1. ordered Hf0.75Ti0.25Te2, As_Te (next to 3 Hf) in a sheet, 1 in every 24 substituted: DFT (LDA) work function Φ 5.31 eV
2. Hf4ZnGaN2 [P-6m2], neutral V_Ga, supercell of 32 atoms: DFT (r2SCAN) mean outward relaxation of the nearest neighbours around the defect -0.019 Å, maximum displacement of a host atom from its unrelaxed position 0.068 Å
3. AuAg4 [I4/mmm], (001) facet, d_slab = 10.3 Å: hybrid DFT (HSE06) DOS within ~0.2 eV of EF 0.224 states/eV per atom
4. Mg3Cd3S5Te [Cm], P substituting for S (site 3 of 5), 1 in 15: r²SCAN+D3(BJ)-ATM (remark: doubtful: it includes the strain energy of another functional's geometry) energy of substitution 2.68 eV
5. Sr2CuO3 [Immm], Rh_Sr, 1 in every 10 substituted: MACE-MPA-0 (machine-learned potential) (remark: doubtful: the cells may differ in a second way, such as a distortion that only some of them made, so their differences needn't come from the stated change) energy of substitution 5.98 eV
6. Mg3Pb4S3Se4 [R3m], neutral V_Pb (site 1 of 4), vs. pure elements, 42 atoms/cell: PET-OMat-S (machine-learned potential) E_form 1.48 eV
7. Cu2HgSiS2Te2 [C2], Pb substituting for Cu, 1 in 8: hybrid DFT (HSE06) calculated largest energy gap near the Fermi level 0.890 eV, calculated E_LUMO − E_HOMO 0.000 eV
8. Mg3Y3PdCuGa [P3], neutral N_i, vs. pure elements, 27 atoms/cell: r²SCAN+D3(BJ)-ATM+SOC (remark: doubtful: it includes the strain energy of another functional's geometry) E_form -2.16 eV
9. alpha-CuGaO2, P_Ga, 25% P-doped: DFT (r2SCAN) strong-absorption onset (α = 10 μm⁻¹) 2.911 eV, R(589 nm) 21.23 %, index of refraction at 589 nm 2.679, 589 nm extinction coefficient 0.265, index of refraction at 193 nm 1.789, 193 nm extinction coefficient 0.967
10. Y3Rh3In2 [P63/mcm]: DFT (r2SCAN) DOS within ~0.4 eV of EF 0.610 states/eV per atom
11. YPd2Sn [P6_3/mmc], (10-10) facet, d_slab = 11.8 Å: mBEEF DOS within ~0.2 eV of EF 0.469 states/eV per atom
12. ScCuZrSe4 [Imma], neutral Se vacancy (next to 1 Cu, 2 Sc and 1 Zr), 28-atom cell, from the pure elements: MACE-MPA-0 (machine-learned potential) E_form 2.53 eV